First-principles data

compound & space group & case & method & remark & result \\
\hline
m-hafnium(IV) oxide & - & tantalum atom occupying a hafnium lattice site adjacent to a magnesium atom occupying a hafnium lattice site, charge -1 & r2SCAN & such values missed their lab check & O 1s binding energy shift from the defect-free crystal in the initial-state approximation, for one atom 3.1 Å from the defect centre (lower value of 2 site types at this distance) -0.61 eV; initial-state O 1s core-level binding energy shift relative to the pristine crystal for an atom 3.1 Å from the defect center (higher value of 2 inequivalent site types at that distance) -0.05 eV; defect-induced change in the 1s binding energy of one oxygen atom 3.3 Å from the center of the defect (initial-state model, relative to the perfect crystal) 0.01 eV; defect-induced change in the 1s binding energy of one oxygen atom 3.4 Å from the center of the defect (initial-state model, relative to the perfect crystal) -0.67 eV; defect-induced change in the 1s binding energy of one oxygen atom 3.8 Å from the center of the defect (initial-state model, relative to the perfect crystal) 0.01 eV; defect-induced change in the 1s binding energy of one oxygen atom 4.0 Å from the center of the defect (initial-state model, relative to the perfect crystal) -0.73 eV \\
ordered Hf₀.₅Zr₀.₅O₂ & Pc & titanium atom occupying a hafnium lattice site adjacent to a lanthanum atom occupying a hafnium lattice site, polar orthorhombic phase, Hf and Zr in alternate (001) planes, charge -1 & r2SCAN & such values missed their lab check & defect-induced change in the 1s binding energy of one oxygen atom 4.2 Å from the center of the defect (initial-state model, relative to the perfect crystal) -0.25 eV; defect-induced change in the 1s binding energy of one oxygen atom 4.3 Å from the center of the defect (initial-state model, relative to the perfect crystal) -0.37 eV \\